Task: estimate the r2SCAN result for hexagonal MnAl2 in P6/mmm (remark: not the ground state; doubtful).
Answer: average Fermi velocity 5.062 10⁵ m/s

Task: estimate the HSE06 result for cubic VWNbRu in F-43m (remark: doubtful).
Answer: average Fermi velocity 3.127 10⁵ m/s

Q: What does optB88-vdW give for AuPd2Zn in P4/mmm (remark: doubtful)?
A: The average Fermi velocity is 5.468 10⁵ m/s.

Task: estimate the r²SCAN+D3(BJ) result for trigonal SrSbAs in P3m1 (remark: doubtful).
Answer: average Fermi velocity 6.725 10⁵ m/s

Q: What does TM give for CuAg2Pd in I4/mmm (remark: doubtful)?
A: The average Fermi velocity is 9.803 10⁵ m/s.

Q: What does PBEsol give for LaGaSi in P-6m2 (remark: doubtful: two programs disagree under PBEsol)?
A: The average Fermi velocity is 4.444 10⁵ m/s, the Drude ħω_p (rms average over x, y and z) is 2.738 eV and the Drude plasma frequency for light polarized in the basal plane is 2.929 eV.

Q: What does LDA give for orthorhombic NbGa in Cmcm (-1% (010) biaxial strain)?
A: The average Fermi velocity is 4.661 10⁵ m/s, the total energy per atom referenced to zero strain is 3.929 meV atom⁻¹ and the average in-plane stress (σ_xx + σ_yy)/2 (tensile > 0) is -3.639 GPa.

Q: What does LAK give for tetragonal AuIn2 in P4/mmm (lattice parameters set to PdIn2 values) (remark: doubtful)?
A: The average Fermi velocity is 10.28 10⁵ m/s.

Q: What does r²SCAN+rVV10 give for Zr3Te in P4/mmm (remark: doubtful)?
A: The average Fermi velocity is 3.213 10⁵ m/s.

Q: What does LDA give for trigonal NiAuBi2 in P-3m1 (lattice parameters set to NiAuSn2 values) (remark: doubtful)?
A: The average Fermi velocity is 7.565 10⁵ m/s.

Task: estimate the r2SCAN result for cubic La2IrRh in Fm-3m (remark: doubtful).
Answer: average Fermi velocity 3.730 10⁵ m/s

Q: What does HSEsol+SOC give for cubic ordered Ta0.5Nb0.5Mo in Fm-3m?
A: The average Fermi velocity is 8.115 10⁵ m/s.